According to DFT-PBE, cubic NbMnCoAl (No. 216) has a ΔHf of -0.4 eV per atom.
At the rSCAN level, trigonal In6NP3Sb2 (No. 156) (-0.8% uniaxial strain parallel to [1-100]) (remark: doubtful: the k-mesh, or the interpolation on it, may be too coarse) shows a density of states within about 0.4 eV of the Fermi energy of 0.073 states/eV per atom.
At the PW91 level, tetragonal CuS (No. 131) shows a density of states within about 0.2 eV of the Fermi energy of 0.385 states/eV per atom and an average vF of 6.289 10⁵ m/s.
At the DFT (LDA) level, rhombohedral GaAlO3 (No. 161) shows a me* of 0.35 m_e.